Computed values

When cubic Au [Fm$\bar{3}$m, no. 225] ((001)[100] shear loading, all other σ$_{ij}$ = 0) is calculated with r²SCAN, the interatomic distance of the Au-Au neighbours stretched most by the load at 0% strain in shear is 2.917 Å, the interatomic distance of the Au-Au neighbours stretched most by the load at 1.4% strain in shear is 2.938 Å, the interatomic distance of the Au-Au neighbours stretched most by the load at 3.5% strain in shear is 2.979 Å, the interatomic distance of the Au-Au neighbours stretched most by the load at 4.4% strain in shear is 3.000 Å, the interatomic distance of the Au-Au neighbours stretched most by the load at 5.2% strain in shear is 3.023 Å and the interatomic distance of the Au-Au neighbours stretched most by the load at 5.9% strain in shear is 3.042 Å.